Relaxed structures from a DFT study of Si3Ge (P-4m2) with Zn on 6.25% of the Ge sites (7.5×10²⁰ cm⁻³); ordered alloy, periodic array of neutral dopants, at the undoped r2SCAN lattice

They can include metastable forms, forms that only their symmetry keeps from distorting, and reference structures, such as a clean host or a free molecule. Many lattices were held, and may come from another functional.

A doped cell (15 Ge, 48 Si and 1 Zn atoms), relaxed in r2SCAN on the undoped crystal's lattice:
64
Lattice="0 0 -10.9852 7.7711 7.7711 5.4926 7.7711 -7.7711 -5.4926" pbc="T T T"
Si 7.771 -5.866 -15.058
Si 5.84 -5.823 -13.719
Si 9.702 -5.823 -13.719
Si 5.819 -3.883 -12.375
Si 9.723 -3.883 -12.374
Ge 7.771 -3.888 -10.986
Zn 0 0 -10.979
Ge 7.771 -0.002 -10.981
Si 7.771 -5.83 -9.582
Si 3.872 -1.937 -9.576
Si 7.771 -1.946 -9.577
Si 11.67 -1.937 -9.576
Si 3.872 1.934 -9.576
Si 7.771 1.942 -9.577
Si 11.67 1.933 -9.576
Si 5.824 -1.949 -8.237
Si 9.718 -1.949 -8.237
Si 5.824 1.945 -8.237
Si 9.719 1.945 -8.237
Si 5.836 -3.901 -6.898
Si 9.707 -3.901 -6.898
Si 1.942 -0.002 -6.892
Si 5.827 -0.002 -6.897
Si 9.715 -0.002 -6.897
Si 13.599 -0.003 -6.892
Si 5.836 3.897 -6.898
Si 9.706 3.897 -6.899
Ge 7.771 -3.918 -5.48
Ge 3.885 -0.002 -5.488
Ge 7.771 -0.002 -5.492
Ge 11.656 -0.002 -5.488
Ge 3.899 3.897 -5.49
Ge 7.771 3.913 -5.48
Ge 11.644 3.897 -5.49
Si 3.89 -1.953 -4.099
Si 7.771 -1.95 -4.088
Si 11.652 -1.953 -4.099
Si 3.89 1.95 -4.099
Si 7.771 1.946 -4.088
Si 11.651 1.95 -4.099
Si 7.771 5.865 -4.075
Si 1.95 -1.932 -2.754
Si 13.592 -1.932 -2.754
Si 1.951 1.929 -2.755
Si 13.592 1.928 -2.755
Si 5.826 -1.947 -2.744
Si 9.716 -1.948 -2.744
Si 5.826 1.943 -2.744
Si 9.716 1.943 -2.744
Si 5.841 5.818 -2.735
Si 9.701 5.818 -2.735
Si 1.903 -0.001 -1.415
Si 5.822 -0.002 -1.4
Si 9.72 -0.002 -1.4
Si 13.64 -0.001 -1.415
Si 5.82 3.879 -1.39
Si 9.722 3.879 -1.389
Ge 3.854 -0.001 -0.009
Ge 11.688 -0.002 -0.009
Ge 3.874 3.872 0.002
Ge 7.771 3.883 0
Ge 11.669 3.871 0.002
Ge 7.771 7.769 0.002
Si 7.771 5.826 1.403
